First-principles data

Q: What does r2SCAN give for intermetallic Hf3Ir2Pt7 (space group P4/mmm, tetragonal)?
A: The bulk modulus B is 262 GPa.

Task: estimate the AFQMC on the volume (against r2SCAN) result for B1 lithium chloride.
Answer: AFQMC volume correction -2.4 %

Task: estimate the r2SCAN+rVV10 result for manganese zinc arsenide (Mn2ZnAs2) (space group P42/nmc, tetragonal).
Answer: density 5.45 g/cm3, energy above the convex hull of competing phases 32 meV per atom and cohesive energy per atom 3.28 eV per atom

Q: What does r2SCAN give for intermetallic NaGaPb2 (space group P2/m, monoclinic)?
A: The density is 7.92 g/cm3, the cohesive energy per atom is 2.41 eV per atom and the D(E_F) is 0.404 per eV per atom.

Task: estimate the r2SCAN result for gadolinium iridium boride (GdIrB4) (space group Cmmm, orthorhombic).
Answer: calculated bandgap energy 0.00 eV

Q: What does r2SCAN give for NiCr2GeO6 (space group R3, rhombohedral)?
A: The maximum on-site magnetic moment is 2.47 Bohr magnetons, the magnetisation μ_0M is 0.48 T and the energy change from FM to the most stable non-FM ordering is -32 meV per magnetic atom.

Q: What does PBE give for K3Mn3Br4Cl8 (space group P-1, triclinic)?
A: The V/N is 30.5 Å3/atom.

Q: What does PBE give for titanium nickel arsenide (Ti2NiAs) (space group Pmn21, orthorhombic)?
A: The density is 6.31 g/cm3, the energy above the convex hull of competing phases is 79 meV per atom, the cohesive energy per atom is 5.25 eV per atom and the D(E_F) is 0.70 per eV per atom.

Q: What does r2SCAN give for calcium nickel rhodium oxide (Ca2NiRhO6) (space group P21/c, monoclinic) (remark: the magnetic order is undecided)?
A: The maximum on-site magnetic moment is 0.58 Bohr magnetons, the magnetisation μ_0M is 0.11 T, the absolute spin polarisation at the Fermi level is 100 % and the energy change from FM to the most stable non-FM ordering is -95 meV per magnetic atom.

Q: What does r2SCAN give for lithium lanthanum tantalum oxide (LiLaTa2O7) (space group I-4m2, tetragonal)?
A: The heat of formation is -3.19 eV per atom.

Task: estimate the r2SCAN result for strontium tin arsenide (SrSn2As2) (space group R-3m, rhombohedral).
Answer: calculated bandgap energy 0.00 eV

Q: What does r2SCAN give for monoclinic wolframite-type CuWO4 (space group P2/c)?
A: The current spin polarization P (maximized over direction) is 0.0 %, the largest altermagnetic splitting between spin-up and spin-down bands is 0.00 eV and the average AM spin splitting is 0.000 eV.

Q: What does PBE give for cesium barium beryllium arsenide (CsBaBe4As4) (space group P4/mmm, tetragonal)?
A: The density is 4.78 g/cm3, the energy above the convex hull of competing phases is -2 meV per atom, the cohesive energy per atom is 3.40 eV per atom and the D(E_F) is 0.23 per eV per atom.

Task: estimate the HSE06 result for K2Cu3PSe (space group R3m, rhombohedral).
Answer: calculated E_g^dir 2.58 eV and density 3.17 g/cm3

Task: estimate the r2SCAN+rVV10 result for cesium mercury selenide (CsHg2Se3) (space group C2, monoclinic) (remark: the crystal is unstable).
Answer: negative of the reaction energy for O2 uptake 5.18 eV per molecule

Task: estimate the r2SCAN+rVV10 result for Sn9Si16O30S20 (space group C2, monoclinic).
Answer: V/N 18.2 Å3/atom

Q: What does r2SCANh give for Zn2SiSe4 (space group I-42m, tetragonal)?
A: The net magnetic moment μ is 0.00 Bohr magnetons per atom.

Q: What does r2SCAN+rVV10 give for AlBSe3 (space group Cc, monoclinic)?
A: The net magnetic moment μ is 0.00 Bohr magnetons per atom.

Task: estimate the HSE06 result for copper zinc aluminum selenide (Cu2ZnAl2Se5) (space group C222, orthorhombic).
Answer: calculated E_g^dir 1.98 eV

Task: estimate the r2SCAN+rVV10 result for potassium carbide (KC9) (space group C2/m, monoclinic).
Answer: V/N 12.5 Å3/atom

Task: estimate the HSE06 with spin-orbit coupling result for potassium gold antimonide (K2AuSb) (space group Cmcm, orthorhombic).
Answer: calculated bandgap energy 1.39 eV

Task: estimate the PET-MAD, anharmonic (SCPH), at 300 K, on a structure that the potential relaxed and DFT didn't result for KB2F7 (space group Pca21) (temperature: 300).
Answer: equilibrium volume at 300 K (SCPH, MLIP) 14.26 Å3/atom

Task: estimate the PBE result for PtBeAl3 (space group P3m1).
Answer: density 6.24 g/cm3, energy above the convex hull of competing phases 150 meV per atom, cohesive energy per atom 4.31 eV per atom and D(E_F) 0.26 per eV per atom

Q: What does r2SCAN give for NaAl3Ge2O9 (space group P-3, trigonal)?
A: The calculated bandgap energy is 4.66 eV.